DFT results

[r2SCAN meta-GGA] Sr3Ir4Pb13 [Pm-3n], (100) surface: surface energy σ = 0.62 J/m2
[r2SCAN meta-GGA] Fe₃Co₄Ge₂ [P3̄m1, No. 164], (011̄2)-oriented surface: surface energy σ = 2.12 J/m2